N12-SX run on SnSi3 (space group Imm2), (010) surface, 13.2 Å film, hydrogen-capped finished: IP = 4.56 eV
SCAN run on ordered Na₀.₅Li₀.₅BeP (space group P3̄m1), Vac(Li)×, 54-atom host supercell, chemical potentials taken from the elemental phases (remark: doubtful: it includes the strain energy of another functional's geometry) finished: energy of formation = 2.63 eV
DFT (LDA) run on Sr2SnO4 (space group Cmce), Re substituting for Sn, 1 in 4 (remark: doubtful: it includes the strain energy of another functional's geometry) finished: energy of substitution = 1.83 eV
DFT (PBEsol) run on stannite CdCu₂SiTe₄, Ge(Te), with 12.5% germanium finished: computed E_LUMO − E_HOMO = 0.000 eV
DFT (PBEsol) run on VTa₃Hf₂C₆ (space group P3m1), Sc(Hf) (site 2 of 2), 1 out of 8 finished: energy of substitution = 0.32 eV
PET-MAD-S 1.6 (machine-learned potential) run on Ta3Al2C (space group P4132), Na substituting for Al, 1 in 8 finished: energy of substitution = 3.45 eV
DD-RSH-CAM run on BaMnWO6 (space group P312), neutral He interstitial, 27-atom cell finished: computed maximum gap around the Fermi energy = 4.297 eV, computed E_LUMO − E_HOMO = 4.297 eV, total magnetic moment per cell = 9 μ_B, maximum local spin moment = 3.283 μ_B
HSE03 run on Al₃PdCa₂ (space group P6₃/mmc), (101̄0) surface plane, 14.5 Å thick film finished: computed band gap = 0.00 eV
hybrid DFT (HSE06) run on GaPd₂RhSc₄ (space group R3̄m) finished: computed band gap = 0.00 eV
hybrid DFT (HSE06) run on VTaO₅ (space group Pnma), Ge(O) (site 3 of 4), 1 out of 20 (remark: doubtful: differences from other cells or methods may come from unequal k-meshes, smearings or other settings) finished: maximum local spin moment = 1.544 μ_B
DFT (r2SCAN) run on Sn₆CuAu₅ (space group P3̄1m), (112̄0) surface plane, 3.7 Å thick film finished: surface energy σ = 0.53 J m-2
r²SCAN+rVV10 run on V₄Co₃CaO₁₂ (space group Im3̄) finished: density of electronic states g(E) within roughly 0.4 eV on either side of the Fermi level = 0.427 states/eV per atom, electron spin polarization in an energy window around EF = 93.54 %, maximum local spin moment = 2.435 μ_B
r²SCAN+SOC run on MoW₂TaP₄ (space group P6̄m2), (112̄0) surface plane, 8.1 Å thick film finished: density of electronic states g(E) within roughly 0.2 eV on either side of the Fermi level = 0.699 states/eV per atom
SevenNet-0 (machine-learned potential) run on PdMg₂H₄ (space group I4/mmm) finished: V/N = 9.0 Å³ per atom
DFT (r2SCAN) run on Ca2MgPt4Ge3 (space group C222), Ni substituting for Pt (site 2 of 3), 1 in 12 (remark: doubtful: the cells may differ in a second way, such as a distortion that only some of them made, so their differences needn't come from the stated change) finished: density of electronic states g(E) within roughly 0.4 eV on either side of the Fermi level = 0.490 states/eV per atom
HISS run on ordered AlP₀.₈As₀.₂ (space group Cm), (010) surface plane, 7.8 Å thick film finished: computed lowest direct bandgap = 2.560 eV